Calculated properties

| Crystal | Case | Functional | Remark | Result |
|---|---|---|---|---|
| reaction of HF with Si(NH₂)₃–N(CH₃)SiH₃ (model compound for SiCN) that cleaves the Si–N linkage in aqueous solution | associative pathway, 3 additional explicit waters, etchant concentration 1 mol/L | ωB97M-V/SMD//B3LYP-D4 | this method missed its lab check; probably overstates the barrier, as another protonated group would leave first; ωB97M-V's Si-N barriers are far below those from measured etch rates | ΔG‡ at 25 °C (maximum rise in G from the reactants or any prior minimum) 46.3 kJ mol⁻¹; log₁₀(k_TST/s⁻¹) per bond (25 °C, [etchant] = 1 M) 4.7 |
| the reaction Ru(CH3)(CO)* → Ru(CH3)* + CO* on Ru(0001) | - | optB88-vdW//rev-vdW-DF2 | this method puts whole depositions too far uphill | ΔE_rxn (species adsorbed separately) -0.13 eV |